Simulation summary

| Crystal | Symmetry | System | lab value | Functional | Result |
|---|---|---|---|---|---|
| bcc Rb | - | P = 4.5 GPa | Rb (Im-3m) at ambient pressure: plasma energy 3.65 eV (from optical plasma edge, core polarisation neglected) | DFT-r2SCAN | density of states within about 0.2 eV of the Fermi energy 0.898 states/eV per atom; average band velocity magnitude at E$_F$ 6.062 10⁵ m/s; directionally averaged bare plasma frequency 4.212 eV; direction-averaged ρλ 17.63 10⁻¹⁶ Ω m² |
| NaIn | Fd$\bar{3}$m | +2.4% biaxial (001) strain at constant perpendicular cell length | - | DFT-PBE | density of states within about 0.2 eV of the Fermi energy 0.279 states/eV per atom; average band velocity magnitude at E$_F$ 7.103 10⁵ m/s; elastic strain energy 3.078 meV/atom; mean biaxial stress (tension positive) 1.029 GPa |
| hcp Zn | - | P = 12 GPa | - | DFT (LDA) | density of states within about 0.2 eV of the Fermi energy 0.188 states/eV per atom |
| TiWGe$_4$ | P4/mmm | - | - | DFT-PBEsol | density of states within about 0.2 eV of the Fermi energy 0.350 states/eV per atom; directionally averaged bare plasma frequency 4.540 eV; Drude plasma frequency for light polarized in the basal plane 4.934 eV; c-axis Drude plasma frequency 3.625 eV; direction-averaged ρλ 14.74 10⁻¹⁶ Ω m²; product of resistivity and electron mean free path in the ab plane 12.71 10⁻¹⁶ Ω m² |
| AlB2-type ScB$_2$ | - | sheared by +3% between the [11$\bar{2}$0] and [0001] axes | - | WC | density of states within about 0.2 eV of the Fermi energy 0.305 states/eV per atom; average band velocity magnitude at E$_F$ 6.050 10⁵ m/s; elastic strain energy 5.197 meV/atom; shear stress component 5.579 GPa |
| fcc Ag | - | P = 9 GPa | Ag (A1, Fm-3m) at ambient pressure: C12 93.4 GPa (single crystal, 298 K, adiabatic); Ag (Fm-3m) at ambient pressure: C11 123 GPa; Ag (fcc, Fm-3m) at ambient pressure: shear modulus 28 GPa, Young's modulus 83 GPa | DFT-PBEsol | density of states within about 0.2 eV of the Fermi energy 0.253 states/eV per atom; average band velocity magnitude at E$_F$ 14.42 10⁵ m/s; Voigt–Reuss–Hill shear modulus 47.63 GPa; aggregate Young's modulus Y (VRH) 130.7 GPa; elastic stiffness c11 202.6 GPa; elastic stiffness c12 153.8 GPa |
| Zn$_3$In$_2$ | R$\bar{3}$m | constrained to the Li$_3$In$_2$ lattice | - | DFT-PBEsol | density of states within about 0.2 eV of the Fermi energy 0.396 states/eV per atom; directionally averaged bare plasma frequency 11.71 eV; Drude plasma frequency for light polarized in the basal plane 11.71 eV; c-axis Drude plasma frequency 11.71 eV; direction-averaged ρλ 5.910 10⁻¹⁶ Ω m²; product of resistivity and electron mean free path in the ab plane 5.894 10⁻¹⁶ Ω m² |
| rock-salt ScAs | Fm$\bar{3}$m | - | - | WC | density of states within about 0.2 eV of the Fermi energy 0.137 states/eV per atom |
| AlB2-type VB$_2$ | - | - | Young's modulus 510 GPa | DFT-PBEsol | density of states within about 0.2 eV of the Fermi energy 0.391 states/eV per atom; average band velocity magnitude at E$_F$ 5.075 10⁵ m/s; Voigt–Reuss–Hill shear modulus 256.6 GPa; aggregate Young's modulus Y (VRH) 599.1 GPa; elastic stiffness c11 712.4 GPa; elastic stiffness c12 125.5 GPa |
| cubic LuH$_2$ | - | - | - | PBE+D3(BJ) | density of states within about 0.2 eV of the Fermi energy 0.192 states/eV per atom; average band velocity magnitude at E$_F$ 7.216 10⁵ m/s; Voigt–Reuss–Hill shear modulus 64.31 GPa; aggregate Young's modulus Y (VRH) 158.0 GPa; elastic stiffness c11 157.1 GPa; elastic stiffness c12 67.07 GPa |
| LaRuSi$_3$ | I4mm | - | - | DFT-PBEsol | density of states within about 0.2 eV of the Fermi energy 0.366 states/eV per atom; directionally averaged bare plasma frequency 4.207 eV; Drude plasma frequency for light polarized in the basal plane 3.796 eV; c-axis Drude plasma frequency 4.926 eV; direction-averaged ρλ 16.70 10⁻¹⁶ Ω m²; product of resistivity and electron mean free path in the ab plane 20.46 10⁻¹⁶ Ω m² |
| TiIr$_3$ | I4/mmm | - | - | DFT-PBEsol | density of states within about 0.2 eV of the Fermi energy 0.727 states/eV per atom; average band velocity magnitude at E$_F$ 3.864 10⁵ m/s; Voigt–Reuss–Hill shear modulus 188.5 GPa; aggregate Young's modulus Y (VRH) 472.9 GPa; elastic stiffness c11 495.4 GPa; elastic stiffness c12 236.5 GPa |